- Hg$_2$WO$_4$ in C2/c, monoclinic: HSE theoretical band gap 2.99 eV
- Y$_3$In$_5$O$_{12}$ in Ia$\bar{3}$d, cubic: G0W0 with spin-orbit coupling theoretical band gap 3.90 eV
- KGeON in Pca2$_1$, orthorhombic: r²SCAN density 3.88 g/cm³, energy above competing phases -66 meV/atom, cohesive energy 4.26 eV/atom
- HfTiO$_4$ in P2$_1$2$_1$2, orthorhombic: r2SCANh, of the electrons alone, at long wavelengths birefringence 0.108, refractive index 2.273; vs lab value: HfTiO4 (orthorhombic, Pbcn): refractive index 2.08 (film, at 550 nm, as deposited, XPS Hf:Ti 0.48:0.52)
- NbAu$_3$ in P4/mmm, tetragonal: r2SCAN+rVV10 shear modulus 45 GPa, Young's modulus 124 GPa
- hexagonal perovskite Ba$_5$Ta$_4$O$_{15}$: r2SCAN+rVV10 shear modulus 72 GPa, Young's modulus 183 GPa
- Hf$_5$Sn$_3$ in P6$_3$/mcm, hexagonal, (10$\bar{1}$1) face: r²SCAN work function 3.75 eV
- Sc$_3$PtAl$_3$Si$_2$ in P$\bar{6}$2m, hexagonal: r²SCAN net moment 0.00 μB/atom
- popovite (Cu$_5$O$_2$(AsO$_4$)$_2$), temperature: 300: Boltzmann equation in PET-OMat, on a structure that the potential relaxed and DFT didn't (remark: without scattering by spins) lattice thermal conductivity along b at 300 K by the Boltzmann equation in a learned potential 2.64 W/(m K), lattice thermal conductivity along c at 300 K by the Boltzmann equation in a learned potential 2.44 W/(m K)
- SrAl$_2$SiO$_3$N$_2$ in P2$_1$2$_1$2$_1$, orthorhombic: r²SCAN density 3.63 g/cm³, energy above competing phases 3 meV/atom, cohesive energy 6.08 eV/atom; vs lab value: density 3.701 g/cm³ (orthorhombic, calculated from lattice parameters)
- orthorhombic LaYO3 in Pnma: r2SCAN+rVV10 energy of formation -3.82 eV/atom
- Sr$_4$TiN$_4$ in P$\bar{1}$, triclinic: Boltzmann equation in r2SCAN+rVV10 share of the lattice thermal conductivity that is tunnelling between modes at 300 K by the Boltzmann equation in r2SCAN 12.28 %, ratio of the best direction's lattice thermal conductivity to the worst's at 300 K by the Boltzmann equation in r2SCAN 1.23, lattice thermal conductivity in its worst direction at 300 K by the Boltzmann equation in r2SCAN 2.60 W/(m K), mean width of the phonons, as a share of their frequency, at 300 K by the Boltzmann equation in r2SCAN 2.73 %, mean lattice thermal conductivity at 300 K by the Boltzmann equation in r2SCAN 2.87 W/(m K)